{"formula": "Li3AlP2", "sg": "P-4m2", "case": "temperature: 600, doping: 20", "xc": "a constant relaxation time in r2SCAN with spin-orbit coupling", "n-type Seebeck coefficient S (CRTA, n = 10²⁰ cm⁻³, T = 600 K) [μV/K]": -187, "CRTA Seebeck coefficient α at a p-type carrier density of 10²⁰ cm⁻³ and 600 K [μV/K]": 258}